Calculations on the (10-11) surface of Hf5N4 [R-3m] (5.5 Å film) with r²SCAN (remark: doubtful: the cells may differ in a second way, such as a distortion that only some of them made, so their differences needn't come from the stated change) yield a DOS near EF (about ±0.2 eV) of 0.480 states/eV per atom.
With HISS+SOC, we obtain for orthorhombic Ni2SnSb(001) surface [Pmmn, orthorhombic] (film thickness 13.5 Å) (remark: doubtful) a work function Φ of 4.49 eV.
With optB88-vdW, we obtain for a neutral Br vacancy defect (site 1 of 4) in orthorhombic technetium(III) bromide [Pmmn, orthorhombic] (32 atoms/cell) a DOS near EF (about ±0.4 eV) of 0.982 states/eV per atom.
With r²SCAN, we obtain for rhombohedral Ta4Mo(0001) surface [R-3m, rhombohedral] (film thickness 9.4 Å) a DOS near EF (about ±0.2 eV) of 1.207 states/eV per atom.
Calculations on tetragonal WSi(101) surface [P4/nmm, tetragonal] (film thickness 11.0 Å) with HSE (remark: doubtful: it includes the strain energy of another functional's geometry) yield a surface energy per unit area of 2.85 J m⁻².
With PBEsol+SOC, we obtain for cubic Ga3FeN4 [P-43m, cubic] (remark: not the ground state) a maximum local spin moment of 3.736 Bohr magnetons and a magnitude of the largest atomic orbital magnetic moment of 0.022 Bohr magnetons.
With GGA-PBEsol, we obtain for hexagonal MgLaCu2 [P63/mmc, hexagonal] a DOS near EF (about ±0.2 eV) of 0.801 states/eV per atom.
With optB86b-vdW, we obtain for neutral H in an interstitial position in trigonal RuCoPbO6 [P312, trigonal] (27 atoms/cell) a DOS near EF (about ±0.4 eV) of 0.521 states/eV per atom, a spin polarisation near the Fermi level of 9.34 %, a net spin magnetic moment per cell of 3.922 Bohr magnetons and a maximum local spin moment of 0.848 Bohr magnetons.
Calculations on the (100) surface of Cd4HgSSe4 [Imm2] (6.4 Å film) with GGA-PBEsol yield a CBM depth below vacuum of 4.36 eV.
Calculations on monoclinic MgHg2Te3(010) surface [Cc, monoclinic] (film thickness 20.6 Å) with HISS yield an IP of 5.75 eV.
With WC, we obtain for a neutral H interstitial in GdAgCu4 [F-43m] (24-atom cell) a DOS near EF (about ±0.4 eV) of 0.462 states/eV per atom, a spin polarisation near the Fermi level of -10.33 %, a net spin magnetic moment per cell of 28.66 Bohr magnetons and a maximum local spin moment of 6.961 Bohr magnetons.
With r²SCAN+D3(BJ)-ATM, we obtain for a neutral Ir vacancy defect (6-fold site) in hexagonal MgIr2 [P63/mmc, hexagonal] (36 atoms/cell) a DOS near EF (about ±0.4 eV) of 0.717 states/eV per atom.
With r²SCAN, we obtain for a substitutional In impurity at the Sn site in trigonal La3RhAl3Sn2 [P31m, trigonal] (1 out of 6) an a-axis lattice constant of 7.532 angstrom, a lattice parameter c of 4.548 angstrom, a mean dopant-site bond length (CN = 9) of 3.173 angstrom and a volume change per atom of 0.202 %.
With r²SCAN, we obtain for Zn substituting for W (8-fold site) in W2As3 [C2/m] (1 in 12) a DOS near EF (about ±0.4 eV) of 0.380 states/eV per atom.
Calculations on cubic CaYIr(110) surface [F-43m, cubic] (film thickness 16.6 Å) with N12-SX (remark: doubtful: the gap is so narrow that the bands may be crossed or inverted) yield a calculated bandgap of 0.02 eV.
Calculations on a (101)-oriented film of Sr2BiF2 (roughly 8 angstroms thick, using the ordered phase's crystallographic axes) with GGA-PBEsol yield an a-axis lattice constant of 4.027 angstrom, a lattice parameter b of 14.86 angstrom, a mean nearest-neighbour (NN) spacing of 2.563 angstrom and a thickness excluding van der Waals radii of 6.198 angstrom.
Calculations on a neutral Ga vacancy in Sc4AgZnGa2 [R-3m] (32-atom cell, from the pure elements) with LDA (remark: doubtful: it includes the strain energy of another functional's geometry) yield a ΔEf of 2.62 eV.
With HISS, we obtain for a 2D sheet of monoclinic Hf3ZrS2Se6 [Pm, monoclinic] (1-layer) (remark: doubtful) a me* of 0.39 mₑ.
Calculations on α-tellurium(IV) oxide [P41212, tetragonal] with r²SCAN yield a calculated bandgap of 3.41 eV. As measured, it has an optical gap of 3.75 eV (α).
Calculations on Sr substituting for Ca in CaPtAs [P-6m2] (25% Sr) with GGA-PBEsol yield a DOS near EF (about ±0.4 eV) of 0.464 states/eV per atom.
Calculations on a neutral O vacancy defect in cubic Y3AlO [Pm-3m, cubic] (40-atom supercell, elemental reference states) with HSE (remark: doubtful: it includes the strain energy of another functional's geometry) yield a ΔEf of 6.57 eV.
Calculations on a neutral B vacancy defect (3-fold site) in orthorhombic CaW2B6 [Immm, orthorhombic] (27 atoms/cell) with GGA-PBEsol yield a DOS near EF (about ±0.4 eV) of 0.309 states/eV per atom.
With HSE, we obtain for monoclinic Pd4AuSn(110) surface [C2/m, monoclinic] (film thickness 14.2 Å) (remark: doubtful: it includes the strain energy of another functional's geometry) a surface energy per unit area of 1.40 J m⁻².
Calculations on cubic MgTiAuAg [F-43m, cubic] with r²SCAN yield a DOS near EF (about ±0.2 eV) of 0.571 states/eV per atom and an average electron speed at the Fermi level of 3.841 10⁵ m/s.
With HISS, we obtain for orthorhombic AgCu5(010) surface [Amm2, orthorhombic] (film thickness 6.6 Å) a work function Φ of 4.19 eV.
Calculations on tetragonal tungsten digermanide(101) surface [I4/mmm, tetragonal] (film thickness 9.2 Å) with GGA-PBEsol yield a DOS near EF (about ±0.2 eV) of 0.427 states/eV per atom.
Calculations on a substitutional Sb impurity at the S site in rhombohedral dititanium trisulfide [R-3, rhombohedral] (1 out of 18) with PET-MAD-S 1.6 (machine-learned potential) yield an energy of substitution of 2.61 eV.
With r²SCAN+rVV10, we obtain for a substitutional Na impurity at the K site in rhombohedral potassium metathioborate [R-3c, rhombohedral] (1 out of 6) (remark: doubtful: it includes the strain energy of another functional's geometry) an energy of substitution of 0.48 eV.
With HISS, we obtain for monoclinic Fe3Ir8(100) surface [C2/m, monoclinic] (film thickness 12.2 Å) a net magnetization of 1.17 μB/atom.
With PET-OMat-S (machine-learned potential), we obtain for monoclinic V3W6Cr2 [C2/m, monoclinic] a lowest ω_opt(Γ) (< 0 if imaginary) of 57.71 cm-1.
With r²SCAN, we obtain for a substitutional Re impurity at the Pt site (4-fold site) in trigonal diplatinum silicide [P31m, trigonal] (1 out of 18) an energy of substitution of 1.96 eV.
With HSE, we obtain for Sb substituting for Se in TiSnS3Se [Imm2] (1 in 6) an energy of substitution of 1.40 eV.